Simulation summary

H2ScBr5 (P1); r2SCAN+D3(BJ); formation enthalpy -1.23 eV/atom
tetragonal In2 S1 Sn1 (I4̄2d); BEEF-vdW; formation enthalpy -0.22 eV/atom
YAuF6 (R-3); WC (remark: doubtful: it relaxed to a cell whose proportions differ from the given one's by over 8%); formation enthalpy -2.38 eV/atom
tetragonal Lu1 Mg2 Y3 (P4/mmm); r2SCAN; formation enthalpy -0.06 eV/atom
monoclinic Ag1 Bi2 Cu1 S2 Te2 (C2); r2SCAN; formation enthalpy -0.15 eV/atom
Sn7S2Se2Te3 (R-3m); r2SCAN+rVV10 (remark: doubtful: it includes the strain energy of another functional's geometry); formation enthalpy -0.37 eV/atom
cubic Ir1 P1 Ti1 (F4̄3m); r2SCAN; formation enthalpy -1.07 eV/atom
triclinic Au6 Bi1 In3 Sb2 (P1); optB88-vdW (remark: doubtful: it includes the strain energy of another functional's geometry); formation enthalpy -0.03 eV/atom